Simulation summary

methylated a-SiO2 representing SiOCH, with surface densities of 2.8 nm⁻² for Si-CH3 and 1.4 nm⁻² for OH, inhibitor layer of phenylphosphonic acid (bound by PhPO3H2 + OH* → PC6H6O3* + H2O), in-plane cell area 1.45 nm² / optB88-vdW//r2SCAN+rVV10 (remark: r2SCAN+rVV10 missed its lab check on layers' densities and losses; another form might fill its gaps; one patch of a glass that a learned potential made; the slab may have a lower form; this layer may not form) / ΔE per molecule added, θ = 0 → 0.7 nm⁻² -0.73 eV / ΔE per molecule added, θ = 0.7 → 1.4 nm⁻² 0.28 eV
IGZO (space group P2/m), Hf_{In}–O_{i} pair, Ga and Zn ordered in rows, charge 0, spin 1/2, on the In site with 6 O at a mean 2.19 Å, about Cs symmetry, nucleus: O with 1 O at 2.02 Å, 1 Zn at 2.07 Å, 1 Hf at 2.08 Å and 1 In at 2.08 Å, part of the defect and with the most spin, mean of 2 alike / DD-PBE0 on HSE06 geometries (remark: this charge is never the stable one) / ¹⁷O isotropic hyperfine coupling constant -63.7 MHz / ¹⁷O axial hyperfine parameter b with A∥ = a + 2b -82.0 MHz / electric quadrupole interaction constant eQV_zz/h of O-17 -5.47 MHz / local spin population from Voronoi analysis 0.488 electrons
bare Ru(0001) slab, reaction Ru(cymene)(chd) → Ru(cymene)* + chd* (Ru(cymene)(chd) = (1,3-cyclohexadiene)(p-cymene)ruthenium) at a full inhibitor layer of acetic acid (bound by AcOH → C2H3O2* + ½ H2; 7.6 per nm²), in-plane cell area 1.57 nm² / r2SCAN+rVV10 (remark: not checked against measurements; a surface atom is drawn up, over an unknown barrier; from a constrained structure, not a true saddle; the inhibitors move aside, over an unknown barrier) / transition-state energy relative to the separated reactants 6.63 eV / reaction barrier from the adsorbed state 7.21 eV / change in transition-state energy due to the inhibitor (inhibited − uninhibited, most favorable site on each) 9.44 eV
surface-hydroxylated m-HfO2(-111) (2.3 OH_t and 2.3 OH_br per nm²), O atom (bonded to H and C, and to Hf of the surface; donating an H bond to O) of intact adsorbed CF3COOH, surface coverage 0.76 nm⁻² / HSE06 ΔSCF on r2SCAN+rVV10 geometries (remark: its lab check passed, but had no case like this; at best metastable, as a reacted form is lower; a bond of the surface opens) / oxygen 1s ionisation energy referred to the adsorbate-free surface's vacuum level after calibration against a single measured line 537.66 eV / O 1s chemical shift referenced to the substrate's own O 1s line 2.47 eV